RbNbO3 [P4mm], neutral Rb vacancy, 30-atom cell / DFT (PBE) / mean outward shift of the defect site's first shell of neighbours 0.078 Å / largest shift of a host atom 0.159 Å
NbWS2Se2 [P-6m2], neutral Nb vacancy, 24-atom cell / PBE+D3(BJ) / mean outward shift of the defect site's first shell of neighbours -0.018 Å / largest shift of a host atom 0.054 Å
PtHg4 [Im-3m], neutral Hg vacancy, 25-atom cell / DFT (PBE) / mean outward shift of the defect site's first shell of neighbours 0.057 Å / largest shift of a host atom 0.261 Å
B1 gallium(III) nitride, neutral Ga vacancy, periodic cell with 32 atoms / DFT (PBE) / mean outward shift of the defect site's first shell of neighbours 0.138 Å / largest shift of a host atom 0.138 Å
Al3Co [P4/mmm], neutral Co vacancy, periodic cell with 32 atoms / DFT (PBE) / mean outward shift of the defect site's first shell of neighbours -0.033 Å / largest shift of a host atom 0.130 Å
TaNb3AsP3 [Pmm2], neutral Ta-on-Nb antisite (next to 2 As and 4 P), 32-atom cell / DFT (r2SCAN) / mean outward shift of the defect site's first shell of neighbours -0.004 Å / largest shift of a host atom 0.005 Å
Fe3Ge [Pm-3m], neutral Fe vacancy, periodic cell with 32 atoms / DFT (PBEsol) / mean outward shift of the defect site's first shell of neighbours -0.034 Å / largest shift of a host atom 0.053 Å
Al4CuRu [R-3m], neutral Ru vacancy, periodic cell with 24 atoms / DFT (PBEsol) / mean outward shift of the defect site's first shell of neighbours 0.013 Å / largest shift of a host atom 0.028 Å
MnTaB4 [R3m], neutral antisite Ta on the Mn sublattice, biaxially strained by +1% in the (0001) plane, cell of 24 atoms / DFT (PBEsol) / mean outward shift of the defect site's first shell of neighbours 0.067 Å / largest shift of a host atom 0.127 Å
cubic spinel zinc indate, neutral Zn vacancy, periodic cell with 28 atoms / DFT (PBEsol) / mean outward shift of the defect site's first shell of neighbours 0.154 Å / largest shift of a host atom 0.154 Å
carbon [R-3m], neutral vacancy (site 1 of 2), periodic cell with 36 atoms / rev-vdW-DF2 / mean outward shift of the defect site's first shell of neighbours 0.045 Å
ZnMgSe2 [P3m1], neutral Zn vacancy, biaxially strained by -0.8% in the (0001) plane, cell of 36 atoms / DFT (PBEsol) / mean outward shift of the defect site's first shell of neighbours -0.064 Å / largest shift of a host atom 0.306 Å